GGA-PBE gives the (11-20) surface of hexagonal hafnium zirconium nitride (HfZrN2) [P-6m2, No. 187] (film thickness 6.2 Å) (remark: doubtful: it includes the strain energy of another functional's geometry) a surface energy of 2.68 J/m².

GGA-PBE predicts that the (11-20) surface of hexagonal strontium aluminum germanide (SrAlGe) [P-6m2, No. 187] (film thickness 10.8 Å) has a surface energy of 0.76 J/m².

GGA-PBE predicts that the (100) surface of tetragonal Pb1 Se1 Sn1 Te1 [P4/nmm, No. 129] (film thickness 4.4 Å) (remark: doubtful: it includes the strain energy of another functional's geometry) has a surface energy of 0.15 J/m².

GGA-PBEsol gives the (110) surface of cubic Mn-Rh compound MnRh [Pm-3m, No. 221] (film thickness 16.9 Å) a surface energy of 2.28 J/m².

GGA-PBE predicts that the (111) surface of LuIn3 [Pm-3m] (10.4 Å film) (remark: doubtful: it includes the strain energy of another functional's geometry) has a surface energy of 0.59 J/m².

GGA-PBE predicts that the (10-10) surface of dhcp Co (film thickness 6.5 Å) has a surface energy of 2.27 J/m². As measured, Co (phase not stated) has a mean surface energy of 2.282 J/m² (high temperature, printed temperature unit doubtful).

DFT-LDA predicts that the (11-20) surface of trigonal As2 Ga3 N1 [P3m1, No. 156] (film thickness 3.7 Å) has a surface energy of 0.35 J/m².

WC predicts that the (11-20) surface of rhombohedral Li-Mg-Co-Au compound Li2Mg4CoAu [R-3m, No. 166] (film thickness 6.8 Å) (remark: doubtful: it includes the strain energy of another functional's geometry) has a surface energy of 1.15 J/m².

GGA-PBEsol gives the (001) surface of tetragonal tantalum niobium carbide (Ta2NbC3) [I4/mmm, No. 139] (film thickness 20.0 Å) a surface energy of 1.66 J/m².

AM05 gives the (11-20) surface of rhombohedral C2 Nb1 Si1 [R3m, No. 160] (film thickness 6.4 Å) (remark: doubtful: it includes the strain energy of another functional's geometry) a surface energy of 1.93 J/m².

PET-OMat-S (machine-learned potential) predicts that the (010) surface of orthorhombic magnesium tin oxide (Mg2SnO4) [Pbam, No. 55] (film thickness 9.8 Å) has a surface energy of 0.91 J/m².

r2SCAN+rVV10 gives the (11-20) surface of Al2AsSb [R3m] (4.2 Å film) (remark: doubtful: it includes the strain energy of another functional's geometry) a surface energy of 0.65 J/m².

MACE-MPA-0 (machine-learned potential) predicts that the (010) surface of orthorhombic LaTaO4 (film thickness 7.5 Å) has a surface energy of 0.68 J/m².

PET-OMat-S (machine-learned potential) gives the (100) surface of Ni3Fe [I4/mmm] (7.1 Å film) a surface energy of 2.47 J/m².

GGA-PBEsol predicts that the (110) surface of Sc3InAlN5 [I4mm] (4.4 Å film) has a surface energy of 1.12 J/m².

PW91 predicts that the (010) surface of orthorhombic rubidium potassium copper oxide (RbKCu2O4) [Amm2, No. 38] (film thickness 11.7 Å) (remark: doubtful: it includes the strain energy of another functional's geometry) has a surface energy of 0.30 J/m².

r²SCAN predicts that the (110) surface of CsYHgSe3 [Cmcm] (8.1 Å film) has a surface energy of 0.33 J/m².

GGA-PBE gives the (100) surface of tetragonal potassium lanthanum titanium oxide (KLaTi2O6) [I-42m, No. 121] (film thickness 11.1 Å) a surface energy of 0.72 J/m².

PET-OMAD-S (machine-learned potential) gives the (010) surface of orthorhombic Ca-Pt-Ga compound CaPtGa [Pnma, No. 62] (film thickness 4.4 Å) a surface energy of 0.85 J/m².

SevenNet-l3i5 (machine-learned potential) gives the (001) surface of monoclinic Co1 Ge1 Ni1 Si1 [P2_1, No. 4] (film thickness 13.8 Å) a surface energy of 0.77 J/m².

SevenNet-l3i5 (machine-learned potential) gives the (11-20) surface of rhombohedral sodium chromium selenide (NaCrSe2) [R-3m, No. 166] (film thickness 3.7 Å) a surface energy of 0.43 J/m².

PET-MAD-S 1.6 (machine-learned potential) gives the (11-20) surface of rhombohedral Bi1 Hf1 Sb1 Sr1 [R3m, No. 160] (film thickness 4.3 Å) a surface energy of 0.59 J/m².

GGA-PBEsol gives the (010) surface of monoclinic S3 Se1 Zn4 [Cm, No. 8] (film thickness 3.8 Å) a surface energy of 0.37 J/m².

PET-OMat-S (machine-learned potential) predicts that the (100) surface of tetragonal titanium niobium oxide (TiNbO4) [I-4m2, No. 119] (film thickness 7.9 Å) has a surface energy of 0.60 J/m².